First-principles data

[HSE06] CaMg7O8 (space group Fmmm): net magnetic moment μ = 0.00 Bohr magnetons per atom
[PBE0] Sr3AcO3N (space group Immm): net magnetic moment μ = 0.00 Bohr magnetons per atom
[r2SCAN] Sc4Hf6RuC8 (space group P2/m): net magnetic moment μ = 0.00 Bohr magnetons per atom
[r2SCAN] Cs8N22O2 (space group #7): net magnetic moment μ = 0.00 Bohr magnetons per atom
[r2SCANh] Zn7Be24GeTe32 (space group P-42m): net magnetic moment μ = 0.00 Bohr magnetons per atom
[r2SCAN] Tl2Ir2O7 (thallium iridate) (space group #74) (remark: the magnetic order is undecided): net magnetic moment μ = 0.17 Bohr magnetons per atom
[r2SCAN] FeMoN2 (space group P63/mmc): net magnetic moment μ = 0.00 Bohr magnetons per atom
[r2SCAN] monoclinic lithium metazirconate: net magnetic moment μ = 0.00 Bohr magnetons per atom
[r2SCAN] InO6RuSr2 (space group #148): net magnetic moment μ = 0.00 Bohr magnetons per atom
[r2SCAN] O5Pr4 (space group #87) (remark: 4f moments left out): net magnetic moment μ = 0.00 Bohr magnetons per atom
[r2SCAN] C22Cs2Hg3 (space group #65): net magnetic moment μ = 0.00 Bohr magnetons per atom
[r2SCAN] MgNZr2 (space group #166): net magnetic moment μ = 0.00 Bohr magnetons per atom
[r2SCAN] Ga2N3Ti4 (space group #164): net magnetic moment μ = 0.00 Bohr magnetons per atom
[r2SCANh] Ag8Al15Cu8S32Sb (space group #81): net magnetic moment μ = 0.00 Bohr magnetons per atom
[r2SCAN+rVV10] HgIO6Sc (space group #163): net magnetic moment μ = 0.00 Bohr magnetons per atom
[r2SCAN] N2ScZr (space group #129): net magnetic moment μ = 0.00 Bohr magnetons per atom